Calculated properties

Nb₂Ru(10-10) surface (P-3m1, no. 164), 15.6-Å-thick slab; DFT (LDA) (remark: doubtful: it includes the strain energy of another functional's geometry); surface energy σ: 2.88 J/m2